DFT results

| Formula | Symmetry | Case | Theory | Remark | Result |
|---|---|---|---|---|---|
| bare tungsten(110) | - | reaction SiH2(NEt2)2 → SiH2(NEt2)* + NEt2* (SiH2(NEt2)2 = bis(diethylamino)silane) at a full inhibitor layer of (dimethylamino)trimethylsilane (bound by SiMe3(NMe2) → SiC5H14N* + ½ H2; 2.0 per nm²), 1.48 nm² periodic slab model | r²SCAN+rVV10 | not checked against measurements; other bonds change too; the inhibitors move aside, over an unknown barrier; the top may be a constrained point on the way into the layer | transition-state energy referenced to the reactants at infinite separation -0.39 eV; change in transition-state energy on inhibition, inhibited minus uninhibited, most favourable site on each surface 3.27 eV |
| rutile tin(IV) oxide | - | substitutional F impurity at the O site next to a substitutional Al impurity at the Sn site ($\mathrm{F_{O}}$–$\mathrm{Al_{Sn}}$), ground-state configuration in each charge state | DD-r²SCAN | not checked against measurements | relaxation volume at charge +1, Fermi level at the top of the valence band -5.8 Å3; defect relaxation volume in charge state +1 at E$_F$ = E$_{CBM}$ 2.9 Å3 |
| Si at the Σ5 (310)[001] symmetric tilt grain boundary in bcc Mo | - | one solute atom per 0.78 nm² | PBEsol | only its sign in r2SCAN was checked against measurements | Rice-Wang embrittlement energy per solute atom, signed negative for embrittlers and positive for cohesion enhancers, solute not redistributed after cleavage -0.98 eV |
| amorphous SiO$_2$ surface with an OH density of 4.1 nm⁻² | - | reaction O-H* + MoCl5 → O-MoCl4* + HCl at a full inhibitor layer of acetic acid (bound by AcOH + OH* → C2H3O2* + H2O; 3.4 per nm²), less one molecule per cell,, surface cell area 1.45 nm², p = 10 Pa | transition-state theory on optB88-vdW//r²SCAN+rVV10 | not checked against measurements; one patch of a glass that a learned potential made; the slab has a lower form; with estimated vibrations | Arrhenius activation energy at 400 °C, relative to the adsorbed state 1.16 eV; log k (base 10, k in s⁻¹) for the surface reaction from the adsorbed state at 400 °C 4.5; log10(k$_{rev}$/s⁻¹) at 400 °C 6.9; log10 k$_{des}$ (k$_{des}$ in s⁻¹) for the gaseous product at 400 °C 13.1; log10 of the reaction probability per surface collision at 400 °C -4.7 |
| HfO$_2$($\bar{1}$11) (monoclinic, clean surface) | - | N atom (bonded to 2 C and Hf; one of 2 alike) of intact adsorbed Hf(NMe2)4, coverage = 0.76/nm2 | PBEsol ΔSCF on r²SCAN+rVV10 geometries | not checked against measurements | N 1s binding energy shift relative to N bonded to 2 C and one Hf in gas-phase TDMAH -0.55 eV |
| gas-phase ion-pair formation e⁻ + CoCl2(OMe2) → CoCl2⁻ + Me2O⁺ + e⁻ | - | - | PBE0-D3(BJ)//ωB97X-D3(BJ) | not checked against measurements | 0 K thermochemical threshold energy 8.02 eV |
| reaction TiCpCl3* + Si* → TiCpCl2* + SiCl* on Si-terminated C54-TiSi2(111) | - | - | r²SCAN+rVV10//rev-vdW-DF2 | the same calculation in rev-vdW-DF2 missed its lab check; the surface itself rearranges; the barrier may be too low, as DFT didn't follow the whole path; DFT didn't follow the whole path; the saddle is mainly another motion than the bond's breaking | activation energy relative to the separately adsorbed reactants 0.41 eV |
| amorphous Al$_2$O$_3$ surface with an OH density of 7.2 nm⁻² | - | MoO2Br2 adsorbed on a full inhibitor layer of acetic acid (bound by AcOH + OH* → C2H3O2* + H2O; 5.4 per nm²), 1.11 nm² periodic slab model | r²SCAN+rVV10 | one patch of a glass that a learned potential made; the reference layer relaxed to a lower form; the slab has a lower form | shortest distance from the molecule's Mo to an inhibitor's O 2.18 Å; Mo height of the precursor above the pristine layer's top heavy atom 1.4 Å; net Bader charge on the adsorbed molecule -0.08 e |
| Zr-doped o-HfO$_2$ (Pca2₁) at 25% of the cation sites, with the dopants layered in successive adjacent cation planes perpendicular to b | - | Pbcm-mediated uniform switching, O displaced through the metal planes, Hf$_{24}$Zr$_8$O$_{64}$ supercell, no external stress | PBEsol | the same calculation in r2SCAN+rVV10 missed its lab check; real films switch at far lower fields | E$_c$ (intrinsic, max. path slope, forward) 17.0 MV/cm; backward-switching intrinsic E$_c$, from the steepest gradient of the energy–polarization path 17.0 MV/cm |
| Cu at the (21-31) twin boundary in hcp Ru | - | 1.07 solute atoms per nm² | PBEsol | the same calculation in r2SCAN missed its lab check | most negative segregation energy among the sites, from the most stable site in bulk Ru (negative = attractive) -0.74 eV |
| Si | Fd-3m | ordered alloy with C on 1 of 32 Si sites, neutral Si31C cell of symmetry I-43m, in tension along [111], other stresses relaxed | r2SCAN | - | ε$_{trans}$ (⊥ load, ⊥ [1$\bar{1}$0]) at ε$_{axial}$ = +1% -0.2 %; ε$_{trans}$ (⊥ load, ⊥ [1$\bar{1}$0]) at ε$_{axial}$ = +2.5% -0.4 %; ε$_{trans}$ (⊥ load, ⊥ [1$\bar{1}$0]) at ε$_{axial}$ = +5% -0.7 %; ε$_{trans}$ (⊥ load, ⊥ [1$\bar{1}$0]) at ε$_{axial}$ = +7.5% -1.0 %; ε$_{trans}$ (⊥ load, ⊥ [1$\bar{1}$0]) at ε$_{axial}$ = +10% -1.2 %; ε$_{trans}$ (⊥ load, ⊥ [1$\bar{1}$0]) at ε$_{axial}$ = +12.5% -1.4 % |
| the aqueous conversion of [TaO(C3H7NO2)(OH)3(H2O)] (distorted octahedral, singlet, ligand bound by 1 carboxyl O, protonated at amine N) to [TaO(C3H6NO2)(OH)2] (square pyramidal, singlet, ligand bound by 1 amine N and 1 carboxyl O) | - | balanced by liquid water; ligand, in any protonation state: L-alaninate | LC-ωPBE-D3(BJ)/SMD//B3LYP-D4 with no outer waters | not checked against measurements | standard-state Gibbs free energy change (25 °C) -4.7 kJ/mol |
| splitting of chemisorbed or physisorbed CHCHCHCC into CHCHCH* + C2* on aluminum-terminated θ-CuAl$_2$(001) | - | - | r²SCAN+rVV10//rev-vdW-DF2 | the same calculation in rev-vdW-DF2 missed its lab check | energy barrier for the surface reaction from the adsorbed initial state 1.00 eV |
| non-crystalline In-Zn oxide of metal composition In:Zn = 2:1 | - | Zn atom (neighbours O at 1.92, 1.99 and 2.07 Å; H at 1.61 Å; nearest metal Zn at 2.74 Å; 1.61 Å from the defect) at interstitial H (charge -1; as H on metal; nearest metals Zn at 1.6 Å, Zn at 1.7 Å, In at 3.0 Å, Zn at 3.3 Å and In at 3.4 Å) | r²SCAN ΔSCF | not checked against measurements; a learned potential made the glass; usually not the lowest form at this charge; without the cell's charged background, about 0.2 eV higher per unit of positive charge | Zn 2p binding energy relative to the average for zinc in the defect-free film 0.07 eV |
| amorphous indium gallium zinc oxide with an atomic ratio of In:Ga:Zn = 2:1:1 | - | In atom (bonded to 5 O; to 6 O without the defect; 2.24 Å from the defect) at an O vacancy (charge 0; the missing O was bonded to 2 In and 1 Ga; nearest metals Ga at 1.6 Å, In at 1.7 Å, In at 2.2 Å, Zn at 3.8 Å and In at 3.9 Å) | LAK on r²SCAN geometries | such values missed their lab check, which had only other elements; a learned potential made the glass | QCC C_Q for In-115 204 MHz |
| regular Si-O bond near the interface of SiO2 on Si0.75Ge0.25(001) strained to Si | - | 0.6 Å into the Si0.75Ge0.25 from interface 1, total charge 0, reaction: Si-O + H2 → Si-H + H-O | HSE06 | one path at one site in one model; the reactants have a lower arrangement; not checked against measurements | IS energy referenced to the separated reactants, neutral site and gas-phase H$_2$ 0.32 eV |